DFT results

## full-Heusler Co2FeGe, under uniaxial strain of +1.6% in the [111] direction
AM05+SOC results
near-Fermi-level density of states (DOS, window half-width ≈ 0.2 eV): 1.087 states/eV per atom
maximum local spin moment: 2.800 μ_B
maximum magnitude of the site-projected orbital moment: 0.074 μ_B

## TiHf3CN3 (#47)
MACE-MPA-0 (machine-learned potential) results
frequency of the lowest Γ-point optical mode (negative values denote imaginary frequencies): 110.1 cm-1

## ZrSi3CGe3 (#25)
mBEEF results
cell volume per atom: 19.3 A^3/atom

## Zn3CdSe3Te (#8), +3% [001] uniaxial strain, lateral dimensions fixed
Stillinger-Weber (force field) results
frequency of the lowest Γ-point optical mode (negative values denote imaginary frequencies): 68.59 cm-1

## Ni2FeMn3 (#123)
MEAM (force field) results
remark: doubtful: it relaxed to a cell whose proportions differ from the given one's by over 8%
frequency of the lowest Γ-point optical mode (negative values denote imaginary frequencies): 131.8 cm-1

## cubic HfCs2Br6, initial structure: I4/m
r2SCANh results
calculated lowest direct band-gap energy E_dir: 4.378 eV

## Cs3RbMg4Bi4 (I4mm)
DFT-PBEsol results
longitudinal sound speed in the polycrystalline material: 2.461 km/s
transverse acoustic velocity v_T in polycrystalline form: 1.438 km/s
Θ_D (elastic): 142.6 K

## RbCsTe (#216)
PET-MAD-S 1.6 (machine-learned potential) results
bulk modulus: 12 GPa

## ordered Sn0.25Ge0.125Si0.625 (#111)
DFT-r2SCAN results
harmonic average of the effective mass of holes over crystal directions: 0.156 m_e

## Na2AsPS4 (#1)
DFT-r2SCAN results
cell volume per atom: 23.4 A^3/atom

## AlHf2 (#140), with the lattice vectors of Hf2Si
OFR2 results
near-Fermi-level density of states (DOS, window half-width ≈ 0.2 eV): 0.943 states/eV per atom

## SnAg3 (#139)
DFT-PBEsol results
phonon-limited in-plane resistivity ρ_ab at 300 K: 8.317 micro-ohm cm
phonon-limited resistivity along the c axis at 300 K: 11.53 micro-ohm cm
λ_e-ph: 0.360
average distance an electron travels between collisions at 300 K: 12.62 nm
measured: SnAg3 (Cu3Ti type (oP8), Pmmn): resistivity 12.5 μΩ cm